Simulation summary

crystal & symmetry & functional & remark & formation energy referenced to the Pmn21 phases of RbIO$_3$ and KIO$_3$ [meV atom⁻¹] \\
\hline
ordered K$_{0.5}$Rb$_{0.5}$IO$_3$ & Pm, No. 6 & mBEEF & doubtful: the cell and its end members may not have kept one structure & 1.690 \\